compound; case; method; ⁶⁹Ga quadrupolar coupling constant C_Q [MHz]; N↑ − N↓ in the atom's Voronoi cell [electrons]
GaN; silver-for-gallium substitution (Ag_Ga), charge +1, spin 3/2, about C3v symmetry, nucleus: Ga with 4 N at 1.94 to 1.95 Å, 3.23 Å from the atom with the most spin, mean of 3 alike; DD-PBE0 on HSE06 geometries; 10.3; 0.000